Computed values

r²SCAN predicts that neutral V_Co (next to 8 Co and 4 Ir) in TaIrCo6 in P4/mmm (pure-element reservoirs, 32-atom supercell) has a formation energy of 1.7 eV.
optB88-vdW predicts that neutral V_Zr (next to 2 C and 4 N) in ZrNbCN in Pmm2 (pure-element reservoirs, 32-atom supercell) (remark: doubtful: it includes the strain energy of another functional's geometry) has a formation energy of 4.2 eV.